Simulation summary

crystal	symmetry	lab value	theory	result
indium tin oxide (In4Sn3O12)	#2	In4Sn3O12 (R-3): optical gap = 3.5 eV (rough estimate from transmission spectrum, degenerate n-type sputtered film, optical transmission); In4Sn3O12 (phase not stated): optical gap = 3.5 eV (film, 1e+21 carriers per cm³, 298 K, rough value, sputtered at room temperature, degenerate n-type, optical transmission); In4Sn3O12 (rhombohedral, fluorite-related, R-3): density = 7.3 g/cm³ (theoretical (X-ray) density)	HSE06	computed Eg (direct) 2.86 eV; computed band-gap energy (incl. SOC) 2.83 eV; crystallographic density Dx 7.27 g cm⁻³; E_compound − E_competing phases 46 meV per atom
Nd-Ir-Zn compound NdIr2Zn9	#141	-	r²SCAN	crystallographic density Dx 9.84 g cm⁻³; E_compound − E_competing phases -1 meV per atom; electronic DOS g(EF) 0.41 per eV per atom